Calculated properties

Compound & System & Method & Remark & Area-normalised count of contacts from film niobium to electrode aluminum [per nm²] & d$_{min}$(Nb_film–Al_electrode) [Å] & Mean separation of film Nb and electrode Al atoms in contact across the interface [Å] \\
\hline
short-circuited capacitor of tetragonal P4mm KNbO$_3$(001) with Co-terminated CoAl(001) electrodes & 16 cation planes thick, ending in NbO2 below and KO above, CsCl-type CoAl strained to fit the film, abrupt single-domain model, polarized toward the top interface, at the interface that the polarization points away from & r²SCAN+rVV10 & not checked against measurements & 6.3 & 3.25 & 3.25 \\